A tin–tin defect pair (Sn_{Hf}–Sn_{Hf}) in monoclinic hafnium(IV) oxide (most stable configuration of each charge state) was studied in DD-r2SCAN (remark: not checked against measurements), where its charge-state +1 relaxation volume, Fermi level pinned to the valence band edge equals 0.8 Å^3 and its relaxation volume for q = +1, EF at the CBM equals 2.0 Å^3.